r2SCAN gives an O atom (bonded to 3 Ga; 3.17 Å from the defect) at an O vacancy holding one H (charge -1; as H on metal; the missing O was bonded to 3 Ga; nearest metals Ga at 1.9 Å, Ga at 2.1 Å, Ga at 2.2 Å, Ga at 3.2 Å and Ga at 3.3 Å) in amorphous InGaO_x (In/Ga = 1/5) (remark: such values missed their lab check; a learned potential made the glass; metals trap two of the electrons, and in HSE06 such forms are almost never as stable as charge +1) a ¹⁷O NMR quadrupolar coupling parameter C_Q of 5.48 MHz and a quadrupolar asymmetry of 0.31.
optB88-vdW//rev-vdW-DF2 predicts that SiH3N(CH3)2 adsorbed on Ni-terminated δ-Ni2Si(100) (axes b < a < c) precovered with 3.8 N(CH3)2 per nm² (1.05 nm² cell) (remark: the same calculation in rev-vdW-DF2 missed its lab check on clean surfaces; the surface itself rearranges; the layer rearranges into a higher form than its reference, and a lower one may exist) has an E$_{ad}$ (negative = bound) of -1.42 eV.
PBE0-D3(BJ)//ωB97X-D3(BJ) predicts that the metathesis reaction PtF$_6$ + BCl$_3$ → PtClF$_5$ + BCl$_2$F in the gas phase (remark: not checked against measurements; strong spin-orbit coupling is left out) has a relative enthalpy of the triplet transition state for step 1 of 2 at 298 K (separated reactants = 0) of -63.3 kJ/mol.
PBEsol on r²SCAN geometries predicts that K-for-Ta substitution in amorphous Ru$_{37}$Ta$_{37}$N$_{26}$ (site-averaged) (remark: not checked against measurements; a learned potential made the glass; some hops differ from the host atom's; only 2 sites gave a value; sites were chosen for an easy hop of the host's atom) has an E$_{bind}$ to an adjacent Ta vacancy (> 0 for attraction) of 0.26 eV.
PBEsol on HSE06 geometries gives the N-P pair (N$_{\mathrm{O}}$–P$_{\mathrm{Si}}$) in HfSiO$_4$ (hafnium silicate) (#141) (charge +1, spin 1/2, about Cs symmetry, nucleus: O with 1 P at 1.54 Å and 2 Hf at 2.18 to 2.42 Å, 2.42 Å from the atom with the most spin) an isotropic hyperfine interaction with the oxygen-17 nucleus of 1.15 MHz, an axial component of the ¹⁷O hyperfine tensor, (A∥ − A$_{iso}$)/2 of -4.79 MHz, a ¹⁷O quadrupole coupling constant of -4.91 MHz and an atomic spin population (Voronoi partitioning) of 0.028 electrons.
PBEsol gives the close-packed steps (A and B in turn) on the (0001) surface of Ti (P63/mmc) (unreconstructed, one layer high, from the vicinal (01-16) surface with terraces 7.5 Å wide, with two sorts of step in turn, for the Ti atom with 11 neighbours within 3.41 Å) a z − z$_{bulk}$ (z along the outward normal of the vicinal surface) of -0.12 Å, a mean signed deviation of bond lengths from their bulk values of -1.9 % and a centre of the occupied d band (ε$_d$ − E$_F$) of -1.25 eV.
binary-encounter-Bethe (BEB) theory on G0W0 levels//ωB97X-D3(BJ) gives gaseous Ga(AsH3) (name: (arsine)gallium) (remark: not checked against measurements) an electron-impact TICS at 8 eV of 1.14 Å², an electron-impact TICS at 10 eV of 1.95 Å², an electron-impact TICS at 12 eV of 2.86 Å², an electron-impact TICS at 15 eV of 4.38 Å², an electron-impact TICS at 20 eV of 6.65 Å² and an electron-impact TICS at 30 eV of 9.10 Å².
dielectric-dependent r²SCAN hybrid on r²SCAN geometries predicts that Sc substituting for Si at the C core of the Lomer edge dislocation in SiC (silicon carbide) (#216) (Burgers vector 1/2⟨110⟩, line along ⟨110⟩, glide plane (001), core structure: 5/7 ring, one defect per 12.3 Å of line) (remark: the same calculation in r2SCAN missed its lab check in Si; the crystal between the cell's cores is strongly sheared) has a binding energy to the dislocation in charge state -1 (positive = attractive) of 2.81 eV.
a mean-field microkinetic model on rev-vdW-DF2 (worse than guessing on published processes) predicts that thermal ALD of NiAl on Al-terminated NiAl(100) from Ni(EtCp)2, then Al(N(CH3)2)3, then H2 (doses: 10 Pa for 2 s then 100 Pa for 10 s then 100 Pa for 10 s, with 5 s purges) (remark: this model missed its lab check; the model has no sink for the precursor's carbon, so any that stays limits growth; the cycles deposit an excess of the co-reactant's metal, with solid C favoured) has a net Al atom uptake per ALD cycle at 300 °C of 19 atoms/nm² and a net Ni atom uptake per ALD cycle at 300 °C of 0.029 atoms/nm².
r²SCAN+rVV10 gives the reaction Zn-O + HF → Zn-F + H-O of one molecule with one Zn-O bond in amorphous Zn2SiO4 (at one 2.04 Å bond picked for a low transition state, with the attacked Zn bonded to 5 O, and the leaving O to 1 Si and 2 Zn at angles of 104° and 125° to the bond) (remark: this method missed its lab check on reaction energies; a learned potential made the glass; other bonds change too; the search is unsure in glasses with a metal; the molecule falls apart with no barrier) an E(product) − E(empty glass) − E(free molecule) of -1.06 eV.
DD-RSH-CAM predicts that a Mg interstitial defect in ferroelectric strontium bismuth tantalate has a shortest Mg–O bond length, q = +2 of 1.89 Å and a shortest Mg–O bond length, q = 0 of 1.89 Å.
optB86b-vdW on r²SCAN geometries gives vacancy-mediated Bi diffusion in TiSi (titanium monosilicide) (#62) (Si-site substitution plus Si vacancy, b < c < a cell convention) (remark: not checked against measurements; an upper bound; activation energies built on it missed their lab check) a migration energy along [010] of 3.66 eV, an upper bound on the 3D migration barrier of 4.24 eV and a highest saddle-point energy for solute jumps, relative to the most stable solute–vacancy pair of 0.31 eV.